Computed values

compound, symmetry, functional, result
Cr3SBr4Cl3, "P3m1, no. 156", r²SCAN+U+rVV10, hole mass (in the ab plane) 5.7 m_e; hole mass (along c) 10 m_e
Ag3SBr (silver sulfide bromide), "Cmcm, no. 63", DFT-r2SCAN, hole mass (along b) 0.69 m_e; hole mass (along a) 0.80 m_e; hole mass (along c) 1.3 m_e
Na2TbHoS4, "P2/m, no. 10", DFT-r2SCAN, hole mass (along a) 0.78 m_e; hole mass (along b) 0.80 m_e; hole mass (normal to the ab plane) 2.6 m_e
vysotskite (palladium sulfide), -, DFT-r2SCAN, hole mass (in the ab plane) 1.9 m_e; hole mass (along c) 1.3 m_e